Calculated properties

Compound & Space group & Case & Functional & Calculated smallest direct gap [eV] \\
\hline
zirconium tungsten oxide (ZrWO$_5$) & I4mm, #107 & at the lattice parameters of TiWO$_5$ & PBE0 & 3.714 \\